Within DD-PBE0 on HSE06 geometries, the Ca_Al–C_Al center in alpha-aluminum oxide in R3̄c (charge +1, spin 1/2, about C1 symmetry, nucleus: O with 3 Al at 1.78 to 1.94 Å, 2.2 Å from the atom with the most spin) (remark: a lower, rearranged state exists) is found to have an isotropic ¹⁷O HFCC of -69.8 MHz, an anisotropic ¹⁷O hyperfine coupling constant b (A∥ = a + 2b) of -38.4 MHz, an eQV_zz/h at the ¹⁷O nucleus of 5.76 MHz and a spin-up minus spin-down electron count in the atom's Voronoi cell of 0.226 electrons.
Within DD-PBE0 on HSE06 geometries, the S_O–N_O center in m-hafnia (charge 0, spin 1/2, on the O site with 4 Hf at a mean 2.20 Å and the O site with 3 Hf at a mean 2.08 Å, about C1 symmetry, nucleus: O with 4 Hf at 2.14 to 2.25 Å, 2.61 Å from the atom with the most spin) (remark: this charge is never the stable one) is found to have an isotropic ¹⁷O HFCC of -8.18 MHz, an anisotropic ¹⁷O hyperfine coupling constant b (A∥ = a + 2b) of -4.04 MHz, an eQV_zz/h at the ¹⁷O nucleus of -0.63 MHz and a spin-up minus spin-down electron count in the atom's Voronoi cell of 0.024 electrons.